Within r2SCAN+rVV10, $\mathrm{In_{V}}$ in Hf$_{2}$VTe$_{6}$ (P$\bar{1}$) (1 in 4) is found to have a N(E) within ~0.4 eV of E$_{F}$ of 0.407 states/eV per atom, a spin polarization ratio near the Fermi energy of 35.98 %, a total spin magnetic moment of the cell of 5.085 μB and a largest on-site spin moment of 1.914 μB.